r2SCAN meta-GGA gives Be2Sn2P3Sb (space group C2) a density of 4.493 g/cm³, a mean distance to the nearest neighbour of 2.312 Å, a lattice constant a of 12.44 Å, a lattice constant b of 5.585 Å, a lattice constant c of 5.571 Å and a β of the conventional cell of 116.1 °.
HSE06 hybrid DFT predicts that Mg$_{2}$PbAs$_{2}$O$_{8}$ (space group R-3) has a density of 5.458 g/cm³, a mean distance to the nearest neighbour of 1.838 Å, a lattice constant a of 4.986 Å, a lattice constant c of 22.62 Å and a mean distance from the Pb site to its 12 nearest neighbours of 2.983 Å.
r2SCAN meta-GGA predicts that AgScInAl (space group Pmmm) has a density of 6.323 g/cm³, a mean distance to the nearest neighbour of 3.002 Å, a lattice constant a of 4.244 Å, a lattice constant b of 4.248 Å, a lattice constant c of 4.293 Å and a mean distance from the Ag site to its 12 nearest neighbours of 3.013 Å.
r2SCAN meta-GGA predicts that HgPbSeTe (space group P2/m) has a density of 8.681 g/cm³, a mean distance to the nearest neighbour of 2.911 Å, a lattice constant a of 7.384 Å, a lattice constant b of 4.433 Å, a lattice constant c of 7.497 Å and a β of the conventional cell of 106.7 °.